When a surface N atom (bonded to 5 Ta, and to Si of the adsorbate; 0.6 Å below the adsorbate-free surface's top heavy atom) beside intact adsorbed Si2H6 on clean, distorted cubic TaN(100) surface (adsorbate coverage of 0.65 per nm²) is calculated with r2SCAN+rVV10 (remark: the thin slab distorts; the surface is metastable, as it has a lower form; at best metastable, as a reacted form is lower), the d_min(N–Ta) is 2.24 Å, the maximum bond distance r_max(N–Ta) is 2.45 Å and the bond length between surface N and adsorbate Si is 1.75 Å.